DFT results

## amorphous InGaZnO4, O atom (bonded to 2 In and 1 Ga; 3.80 Å from the defect) at an O vacancy holding two H (charge +2; as one H on metal and a hydroxyl; the missing O was bonded to 3 In and 1 Zn; nearest metals In at 1.8 Å, Zn at 2.0 Å, In at 2.4 Å, In at 2.6 Å and Ga at 3.5 Å)
LAK on r2SCAN geometries results
remark: such values missed their lab check; a learned potential made the glass; includes a lasting rearrangement of the glass
C_Q (e²qQ/h) of ¹⁷O: 4.49 MHz

## amorphous InGaZnO_x (In/Ga/Zn molar ratio 1/2/1), O atom (bonded to 2 Ga and 1 Zn at 1.84 to 1.94 Å) (the lower in coupling of 2 such), undefected host, quenched structure no. 4
r2SCAN with semicore states results
remark: such values missed their lab check; a learned potential made the glass
C_Q (e²qQ/h) of ¹⁷O: 3.17 MHz